formula	symmetry	method	result
AuAg	R-3m	PET-OMat-S (machine-learned potential)	Debye temperature from elastic constants 147.7 K
LaYO2Te	I4mm	HSE06	computed min. direct gap 3.052 eV; harmonic mean of the directional hole effective masses 0.459 mₑ
Ni2Cu2InSb	P-6m2	HSE06	V/N 14.4 A^3/atom
K2LiScBr6	P4/mcc	PBEsol	V/N 28.9 A^3/atom